an O vacancy in amorphous InGaZnO4 of low density (5.24 g/cm³) (168-atom sample no. 7) was studied in HISS (remark: a learned potential made the glass; not checked against measurements; corrected for the glass's own relaxation; a lower path may be missing), where its Em (long-range, from the deepest site), q = +2 equals 1.53 eV. a free-standing (110) film of 6 cation layers cut from tetragonal (P42/nmc) HfO2 (indexed on a 3.6 × 3.6 × 5.2 Å cell, bare, held to its symmetry) was studied in r²SCAN+rVV10 (remark: this method missed its lab check; keeps its phase only while its symmetry is held), where its deviation of the cation interplanar spacing d_1,2 from its bulk value (planes indexed from the surface, averaged over the two film surfaces) equals 2.4 %, its deviation of the cation interplanar spacing d_2,3 from its bulk value (planes indexed from the surface, averaged over the two film surfaces) equals 1.1 % and its deviation of the cation interplanar spacing d_3,4 from its bulk value (planes indexed from the surface, averaged over the two film surfaces) equals 0.6 %. A Ga atom (bonded to 4 O; 3.50 Å from the defect) at an O vacancy holding one H (charge +1; as H on metal; the missing O was bonded to 2 In and 1 Ga; nearest metals Ga at 1.8 Å, In at 2.2 Å, In at 2.4 Å, Ga at 3.4 Å and Zn at 3.5 Å) in amorphous indium gallium zinc oxide with an atomic ratio of In:Ga:Zn = 3:1:2 was studied in r²SCAN (remark: not checked against measurements; a learned potential made the glass; without the cell's charged background, about 0.2 eV higher per unit of positive charge; with the core hole its sign may differ), where its initial-state Ga 1s binding energy relative to the average for gallium in the defect-free film equals 0.30 eV and its initial-state chemical shift of the Ga 1s XPS binding energy from the same atom's defect-free value equals 0.13 eV. Within r²SCAN + T-matrix and Boltzmann transport, a Fᵢ center in cubic BAs (defects of charge -1 at 1 × 10²⁰ cm⁻³, no scattering by free electrons or holes) (remark: this method missed its lab check on dopants that give free carriers) is found to have a mean phonon-defect scattering rate at 1.5 THz (force-constant perturbation only) of 0.12 ns⁻¹, a mean phonon-defect scattering rate at 2 THz (force-constant perturbation only) of 0.38 ns⁻¹, a mean phonon-defect scattering rate at 3 THz (force-constant perturbation only) of 1.9 ns⁻¹, a mean phonon-defect scattering rate at 4 THz (force-constant perturbation only) of 8.9 ns⁻¹, a mean phonon-defect scattering rate at 6 THz (force-constant perturbation only) of 18 ns⁻¹ and a mean phonon-defect scattering rate at 8 THz (force-constant perturbation only) of 13 ns⁻¹. An N atom (bonded to 2 C and Si, and to Al of the surface; one of 2 alike) of intact adsorbed SiH2(NEt2)2 on clean α-Al₂O₃(0001) (adsorbate coverage of 0.73 per nm²) was studied in r²SCAN ΔSCF on r²SCAN+rVV10 geometries (remark: not checked against measurements; partly dissociated, with a bond stretched by over 18%), where its core-level N 1s binding-energy shift (relative to N bonded to 2 C and Si in gaseous SiH2(NEt2)2) equals -0.13 eV, its initial-state part of the N 1s shift (relative to N bonded to 2 C and Si in gaseous SiH2(NEt2)2) equals 0.80 eV and its final-state (screening) part of the N 1s shift (relative to N bonded to 2 C and Si in gaseous SiH2(NEt2)2) equals -0.93 eV. A Zn atom (bonded to 4 O; 3.82 Å from the defect) at an O vacancy holding one H (charge +1; as H on metal; the missing O was bonded to 1 In, 2 Ga and 1 Zn; nearest metals Ga at 1.8 Å, Zn at 2.0 Å, Ga at 2.3 Å, In at 2.6 Å and In at 3.3 Å) in amorphous indium gallium zinc oxide with an atomic ratio of In:Ga:Zn = 2:1:3 was studied in HSE06 on r²SCAN geometries (remark: such values missed their lab check; a learned potential made the glass), where its ⁶⁷Zn C_Q equals -33.5 MHz. Within r²SCAN+rVV10, calcium-doped ZrO₂ in the polar Pca2_1 phase, Ca on 3.12% of cation sites with compensating V_O on 1.56% of O sites ((001) epitaxial film, -1% biaxial strain, alloy modeled by one Zr₃₁CaO₆₃ SQS) is found to have a unit-cell volume per cation site of 33.61 Å3, an average anion off-centring along the polar direction, relative to the fluorite sites of 0.283 Å and an average biaxial film stress σf (compressive negative) of -4.6 GPa. Within r²SCAN+rVV10, Ta(NMe2)5 adsorbed on α-cristobalite SiO2(101) with 4.9 single silanols per nm² (coverage 0.61 per nm², intact) (remark: at best metastable, as a reacted form is lower in r2SCAN+rVV10) is found to have a smallest H-acceptor separation among surface-donated O-H···N hydrogen bonds of 1.84 Å, a largest change in d(Ta–N) from the free to the adsorbed molecule of 0.071 Å and a largest change in d(C–N) from the free to the adsorbed molecule of 0.021 Å. Within r²SCAN+rVV10//rev-vdW-DF2, the decomposition of surface-bound CH₃CH₂OH to surface-bound CH₂CH₂OH and H on Mo(110) with 5.3 coadsorbed Br atoms per nm² (A = 1.12 nm²) (remark: the same calculation in rev-vdW-DF2 missed its lab check on clean surfaces' barriers) is found to have a difference in gas-referenced transition-state energy between the covered and clean surfaces (covered − clean) of 0.56 eV. ZnEt2 adsorbed on a free monolayer of MoS2 (molecular adsorption, coverage 0.72 nm⁻²) was studied in RPA+rSE@PBEsol//r²SCAN+rVV10 (remark: not checked against measurements), where its electronic adsorption energy ΔE_ads, exothermic negative equals -0.51 eV. Within RPBE on r²SCAN geometries, tungsten diffusing interstitially in trigonal Ta₂N in P-31m, #162 (remark: not checked against measurements; a lower, disordered structure isn't counted) is found to have a migration barrier within the (001) plane of 0.89 eV, a barrier to long-range 3D migration of 1.10 eV and a solution energy at the highest saddle point, relative to bulk W of 9.63 eV. An Ag(Pt) center in Pt was studied in GGA-PBEsol (remark: this method missed its lab check), where its one third of the trace of the isotropic elastic dipole tensor, Tr(P)/3 (positive if the defect expands the lattice) equals 1.8 eV. Intact adsorbed SiMe3(NMe2) on clean Si-Co-Si trilayer-terminated CoSi₂(111) (adsorbate coverage of 0.91 per nm²) was studied in r²SCAN on r²SCAN+rVV10 geometries, where its Φ_(surface+adsorbate) equals 3.76 eV. Within r²SCAN, an O atom (bonded to 3 In and 1 Ga; 3.79 Å from the defect) at interstitial H (charge +1; as a hydroxyl; nearest metals In at 2.7 Å, In at 2.7 Å, In at 2.8 Å, In at 3.0 Å and In at 3.1 Å) in amorphous In-Ga-Zn oxide (In:Ga:Zn = 4:1:1) (remark: such values missed their lab check; a learned potential made the glass; the structure isn't a minimum in HSE06; includes a lasting rearrangement of the glass) is found to have a ¹⁷O quadrupolar coupling constant C_Q of -2.27 MHz and a ηQ of 0.50. aluminum-doped SiGe (F-43m) with a dopant concentration of 7.3×10²⁰ atoms/cm³ (3.12% of the silicon replaced) (neutral dopants arranged periodically in an ordered alloy, fixed undoped r2SCAN cell, without spin-orbit interaction) was studied in LAK on r²SCAN geometries (remark: not checked against measurements), where its ΔEV on doping (host-core aligned) equals 0.109 eV, its spectral weight retained by the valence band edge equals 96 %, its Al character at the top of the valence band equals 2.2 %, its shift of the conduction band minimum on doping, referenced to the host atomic cores equals 0.054 eV, its retained spectral weight at the conduction band minimum (CBM) equals 99 % and its fraction of the conduction band edge state on aluminum equals 0.6 %. Within ωB97M-V//ωB97X-D3(BJ), the gas-phase reaction AlH₂(CF₃)⁻ → AlH₂ + CF₃⁻ (remark: not checked against measurements) is found to have an E_diss at 0 K of 2.61 eV. Ag 3-atom cluster on dimerized Si(100)-(2×1) carrying a single H on every dimer atom (lowest-lying isomer found, unreacted with the support) was studied in r²SCAN+rVV10 (remark: this method missed its lab check; the flat form isn't level), where its Eb/n relative to isolated adatoms (positive = attractive) equals 0.45 eV, its energy to remove one atom from the cluster as an isolated adatom equals 0.55 eV, its energy per atom relative to the bulk metal equals 1.52 eV and its Eb = (E_slab + n E_atom − E_cluster/slab)/n equals 1.65 eV. an added Cu atom in a-SiCN:H (H content 21 at.%) (average of the lowest-energy sites of the cells) was studied in r²SCAN+rVV10 on r²SCAN geometries (remark: not checked against measurements; the glass is a bond-switching model; the guest binds to a flaw of the glass in some cells; charge or spin leaves the guest in some cells), where its (0/−) defect level above the top of the valence band equals 1.67 eV. Within ωB97M-V, the gas-phase reaction GaBr3 + H2O → GaBr2(OH) + HBr is found to have an imaginary frequency of the transition state (absolute value) of 296 1/cm, a TS O-H bond distance (cleaving bond) of 1.606 Å, a TS Ga-Br bond distance (cleaving bond) of 2.727 Å, an interatomic distance between bromine and hydrogen in the transition state, for the bond that forms of 1.504 Å and an interatomic distance between gallium and oxygen in the transition state, for the bond that forms of 1.833 Å. Within optB88-vdW//rev-vdW-DF2, the elementary step N₂O* → N₂* + O* on EtCp-covered Ru(0001) (1.9 EtCp nm⁻²) (A = 1.59 nm²) (remark: not checked against measurements) is found to have a reaction energy relative to isolated adsorbed species, without coadsorbate interactions of -2.65 eV. Within r²SCAN ΔSCF on r²SCAN+rVV10 geometries, a surface W atom (bonded to 10 W, and to Al of the adsorbate; level with the adsorbate-free surface's top heavy atom; one of 2 alike) beside reacted AlMe2(OiPr) (split into C4H10AlO (on W) and CH3 (on W)) on uncovered (110) face of tungsten (adsorbate coverage of 0.88 per nm²) (remark: its lab check passed, but had no case like this; other products may be lower) is found to have a W 4f7/2 core-electron binding energy (CEBE) from EF on a scale anchored to one measured line of 30.96 eV, an EB(W 4f7/2) − EB(substrate W 4f7/2) of -0.43 eV, an initial-state W 4f7/2 chemical shift referenced to the substrate signal of -0.31 eV and a final-state relaxation term in BE(W 4f7/2) − BE(substrate W 4f7/2) of -0.12 eV. a single Co adatom on the Co(10-10) surface was studied in r²SCAN+rVV10 (remark: this method missed its lab check on metal adatoms), where its ΔE_ads from the free atom (negative = exothermic) equals -4.239 eV. atomic F adsorbed on hydroxylated MgO(111), with 13.1 bridging OH per nm² (coverage 1.09 per nm², reacted: on 3 Mg, HO came loose from the slab, and in the surface 3 Mg-O bonds opened) was studied in RPBE-D3//r²SCAN+rVV10 (remark: not checked against measurements; other products may be lower), where its reaction energy for chemisorption from the gas, with reaction at the surface (negative = exothermic) equals -2.36 eV. Within transition-state theory on optB88-vdW//r²SCAN+rVV10, the reaction MoCl5 → MoCl4* + Cl* on non-crystalline RuO₂ skin on Ru(0001) carrying 3.8 OH groups per nm² (native oxide of ruthenium, modelled) (10 Pa gas pressure, 1.57 nm² cell) (remark: r2SCAN+rVV10 missed its lab check on sticking probabilities; a lower path may exist; includes a change of the surface's moments; includes a rearrangement of the surface; its electronic state is in doubt; one patch of a glass that a learned potential made; other bonds change too; the product can fall back, so it assumes a further step that takes 1 s) is found to have a log10(net TOF / s⁻¹) at 150 °C, without competing reactions of 0.3, a log10(net TOF / s⁻¹) at 250 °C, without competing reactions of 0.2, a log10(net TOF / s⁻¹) at 350 °C, without competing reactions of 0.1 and a log10(net TOF / s⁻¹) at 450 °C, without competing reactions of 0.1. the gas-phase reaction ZnMe(vinyl) → ZnHMe + C2H2 was studied in PBE0-D3(BJ), where its imaginary frequency of the transition state (absolute value) equals 722 1/cm, its TS C-H bond distance (cleaving bond) equals 1.818 Å, its TS Zn-C bond distance (cleaving bond) equals 2.083 Å and its interatomic distance between zinc and hydrogen in the transition state, for the bond that forms equals 1.616 Å. Within ωB97M-V//ωB97X-D3(BJ), the gas-phase dissociative ionization e⁻ + AlMe2(NEt2) → AlMe2⁺ + NEt2 + 2 e⁻ (remark: not checked against measurements) is found to have a thermochemical reaction threshold ΔE(0 K) of 10.10 eV. the Pd_Si defect 0.3 Å beneath the Ni/Si-terminated (111) surface of NiSi (lattice parameters b < a < c, Pd moves off the lattice site on relaxation) was studied in RPBE on rescaled rev-vdW-DF2 geometries (remark: the same calculation in rev-vdW-DF2 missed its lab check on pure metals), where its E_sub (Pd replacing Si, solid Pd and Si as references) equals 0.42 eV and its segregation energy E_seg with respect to the same type of site at a depth of 4.9 Å (negative if this site is favoured) equals -0.79 eV. a free-standing (111) slab of polar orthorhombic (Pca21) Hf₀.₅Zr₀.₅O₂ with 3 cation layers (polar c axis, alternating Hf/Zr planes, 4 × (O → 2 F) per 45 Å² surface cell on each side) was studied in HSE06 on r²SCAN+rVV10 geometries (remark: not checked against measurements), where its E_rel of the parent crystal (reference: bulk monoclinic P21/c) equals 66.5 meV per cation. Sb on S's site in zinc-blende ZnS in F-43m was studied in HSE (remark: not checked against measurements), where its FWHM at 300 K of the luminescence from electron capture by a centre of charge 0 equals 0.39 eV. The Oᵢ–Cl(C) complex in 4H-SiC (4H polytype, charge 0, spin 1/2, on the quasi-cubic site of C, about Cs symmetry, nucleus: C with 4 Si at 1.85 to 1.89 Å, 1.85 Å from the atom with the most spin, mean of 2 alike) was studied in r²SCAN on HSE06 geometries, where its net spin within the atom's Voronoi cell equals 0.036 electrons. One H2O molecule in amorphous Si₂N₂O network (most favorable site in one cell, center to nearest glass atom 2.23 Å before insertion, shortest contact after insertion 1.69 Å for H–N, no thermal motion) was studied in r²SCAN+rVV10 (remark: a learned potential made the glass; for the intact gas, which may also react with the glass), where its 7th highest harmonic frequency from the guest-only partial Hessian equals 390 1/cm, its 8th highest harmonic frequency from the guest-only partial Hessian equals 320 1/cm and its 9th highest harmonic frequency from the guest-only partial Hessian equals 240 1/cm. Within B3LYP-D4/C-PCM, the second intermediate in the aqueous cleavage of the Si-O bond of SiH2(SiH3)-OH (a cluster model of silicon) by HF (3 further explicit waters, etchant at 1 mol/L, associative path; at this point: adduct) is found to have a Si-O bond distance (bond to the leaving group) of 2.237 Å, an internuclear separation R(Si–F) of the new bond of 1.697 Å and a new bond–leaving group bond angle of 175 degrees.